(001)-oriented monoclinic LiCaLaWO6 surface (P21, no. 4) / r2SCAN / surface formation energy 0.80 J m⁻²
(010)-oriented orthorhombic CuInUS3 surface (Cmcm, no. 63) / r²SCAN+rVV10 / surface formation energy 0.32 J m⁻²
(-111)-oriented triclinic Cs4Li4Cu2Ga2Se5S3 surface (P1, no. 1) / r2SCAN / surface formation energy 0.36 J m⁻²
(001)-oriented tetragonal BaMgSi surface (P4/nmm, no. 129) / r2SCAN / surface formation energy 0.29 J m⁻²
(001)-oriented tetragonal CaNbGa4S surface (P4/nmm, no. 129) / r2SCAN / surface formation energy 0.18 J m⁻²
(10-10)-oriented hexagonal NaGeP surface (P63mc, no. 186) / r²SCAN+rVV10 / surface formation energy 0.81 J m⁻²
(21-30)-oriented hexagonal CaNi2Rh3 surface (P6/mmm, no. 191), NSP calculation / r2SCAN / surface formation energy 1.96 J m⁻²
(20-21)-oriented trigonal Ta7N9 surface (P321, no. 150) / r2SCAN / surface formation energy 2.12 J m⁻²
(100)-oriented monoclinic Li4Cu2SbAsS8 surface (Cm, no. 8) / r2SCAN (remark: may be polar) / surface formation energy 0.23 J m⁻²
(201)-oriented orthorhombic CsCuAu4 surface (Cmmm, no. 65) / r2SCAN / surface formation energy 0.53 J m⁻²
(010)-oriented monoclinic CuNb2O6 surface (P21/c, no. 14) / r²SCAN+U+rVV10 / surface formation energy 1.13 J m⁻²
(100)-oriented tetragonal PdPtSe2 surface (P42/m, no. 84) / r2SCAN / surface formation energy 0.84 J m⁻²